Computed values

Within HSE06 at r2SCAN's lattice, a complex of a Sc substitutional on Hf and the H interstitial (Sc_Hf–Hᵢ) in hafnium dioxide (HfO₂) (Pca2₁) (charge state 0, C1 symmetry) is found to have a d(H–O) at the defect of 0.967 Å and a H···O distance from the defect H atom to the nearest acceptor it points toward of 2.048 Å.